Computed values

[ωB97M(2)//PBE0-D3(BJ)] gas-phase reaction [BMe2(OiPr)]2 → 2 BMe2(OiPr) (remark: not checked against measurements; the dimer is a loose pair): Δ_dissH(298 K) = 16.3 kJ/mol
[r2SCAN-D4//PBE0-D3(BJ)] gas-phase reaction [Ga(NEtMe)3]2 → 2 Ga(NEtMe)3 (remark: not checked against measurements): Δ_dissH(298 K) = 163.8 kJ/mol
[ωB97M-V//PBE0-D3(BJ)] gas-phase reaction [Mg(NHMe)2]2 → 2 Mg(NHMe)2 (remark: not checked against measurements): Δ_dissH(298 K) = 251.6 kJ/mol, Gibbs free energy of reaction at 298 K and 1 bar = 194 kJ/mol, Gibbs free energy of reaction at 500 K and 1 bar = 153 kJ/mol, Gibbs free energy of reaction at 700 K and 1 bar = 113 kJ/mol
[CCSD(T)//PBE0-D3(BJ)] the gas-phase reaction [Ca(OH)2]2 → 2 Ca(OH)2 (remark: not checked against measurements): Δ_dissH(298 K) = 265.9 kJ/mol
[CCSD(T)//PBE0-D3(BJ)] gas-phase reaction [MgI2]2 → 2 MgI2 (remark: not checked against measurements): Δ_dissH(298 K) = 141.5 kJ/mol
[ωB97M(2)//PBE0-D3(BJ)] gas-phase reaction [W(OEt)5]2 → 2 W(OEt)5 (remark: not checked against measurements; a ground state's spin is unsure): Δ_dissH(298 K) = 170.5 kJ/mol
[ωB97M(2)//PBE0-D3(BJ)] gas-phase reaction [Al(SiMe3)3]2 → 2 Al(SiMe3)3 (remark: not checked against measurements): Δ_dissH(298 K) = 118.6 kJ/mol
[r2SCAN-D4//PBE0-D3(BJ)] gas-phase reaction [V(OEt)4]2 → 2 V(OEt)4 (remark: not checked against measurements; a ground state's spin is unsure): Δ_dissH(298 K) = 114.4 kJ/mol
[ωB97M-V//PBE0-D3(BJ)] gas-phase reaction [Sr(OiPr)2]2 → 2 Sr(OiPr)2 (remark: not checked against measurements): Δ_dissH(298 K) = 257.4 kJ/mol, Gibbs free energy of reaction at 298 K and 1 bar = 188 kJ/mol, Gibbs free energy of reaction at 500 K and 1 bar = 138 kJ/mol, Gibbs free energy of reaction at 700 K and 1 bar = 89 kJ/mol
[r2SCAN-D4//PBE0-D3(BJ)] gas-phase reaction [Zn(NMe2)2]2 → 2 Zn(NMe2)2 (remark: not checked against measurements): Δ_dissH(298 K) = 152.1 kJ/mol
[ωB97M(2)//PBE0-D3(BJ)] gas-phase reaction [ZnCl(SH)]2 → 2 ZnCl(SH) (remark: not checked against measurements): Δ_dissH(298 K) = 97.1 kJ/mol
[ωB97M(2)//PBE0-D3(BJ)] gas-phase reaction [BaMe2]2 → 2 BaMe2 (remark: not checked against measurements): Δ_dissH(298 K) = 211.3 kJ/mol
[ωB97M-V//PBE0-D3(BJ)] gas-phase reaction [BMe2(vinyl)]2 → 2 BMe2(vinyl) (remark: not checked against measurements; the dimer is a loose pair): Δ_dissH(298 K) = 15.4 kJ/mol, Gibbs free energy of reaction at 298 K and 1 bar = -32 kJ/mol, Gibbs free energy of reaction at 500 K and 1 bar = -66 kJ/mol, Gibbs free energy of reaction at 700 K and 1 bar = -101 kJ/mol
[PBE0-D3(BJ)] gas-phase reaction [InH2(vinyl)]2 → 2 InH2(vinyl) (remark: not checked against measurements): Δ_dissH(298 K) = 90.2 kJ/mol, reaction entropy at a temperature of 298 K and a pressure of 1 bar = 178 J/(mol K)
[CCSD(T)//PBE0-D3(BJ)] gas-phase reaction [GaCl2(OMe)]2 → 2 GaCl2(OMe) (remark: not checked against measurements): Δ_dissH(298 K) = 229.9 kJ/mol
[CCSD(T)//PBE0-D3(BJ)] gas-phase reaction [ZnMe(NMe2)]2 → 2 ZnMe(NMe2) (remark: not checked against measurements): Δ_dissH(298 K) = 143.5 kJ/mol
[PBE0-D3(BJ)] the gas-phase reaction [ZrBr4]2 → 2 ZrBr4 (remark: not checked against measurements): Δ_dissH(298 K) = 34.6 kJ/mol, reaction entropy at a temperature of 298 K and a pressure of 1 bar = 151 J/(mol K)
[ωB97M(2)//PBE0-D3(BJ)] the gas-phase reaction [LiMe]2 → 2 LiMe: Δ_dissH(298 K) = 181.9 kJ/mol
[PBE0-D3(BJ)] the gas-phase reaction [In(vinyl)3]2 → 2 In(vinyl)3 (remark: not checked against measurements): Δ_dissH(298 K) = 80.5 kJ/mol, reaction entropy at a temperature of 298 K and a pressure of 1 bar = 189 J/(mol K)
[optB88-vdW//PBE0-D3(BJ)] gas-phase reaction Cu3I3 → 3 CuI (remark: not checked against measurements): enthalpy change of dissociation at 298 K = 496.8 kJ/mol
[r2SCAN-D4//PBE0-D3(BJ)] gas-phase reaction [La(OtBu)3]2 → 2 La(OtBu)3 (remark: not checked against measurements): Δ_dissH(298 K) = 219.2 kJ/mol
[rev-vdW-DF2//PBE0-D3(BJ)] gas-phase reaction Mo2Cl8 → 2 MoCl4 (remark: not checked against measurements; a ground state's spin is unsure): enthalpy change of dissociation at 298 K = 38.0 kJ/mol
[PBE0-D3(BJ)] gas-phase reaction [Sr(NMe2)2]2 → 2 Sr(NMe2)2 (remark: not checked against measurements): Δ_dissH(298 K) = 251.0 kJ/mol, reaction entropy at a temperature of 298 K and a pressure of 1 bar = 179 J/(mol K)
[ωB97M-V//PBE0-D3(BJ)] gas-phase reaction [RhCl(CO)2]2 → 2 RhCl(CO)2 (remark: not checked against measurements): Δ_dissH(298 K) = 247.8 kJ/mol, Gibbs free energy of reaction at 298 K and 1 bar = 186 kJ/mol, Gibbs free energy of reaction at 500 K and 1 bar = 142 kJ/mol, Gibbs free energy of reaction at 700 K and 1 bar = 99 kJ/mol